First-principles data

According to PBE, ScAlO₃ (R3c) has a computed energy gap of 4.84 eV.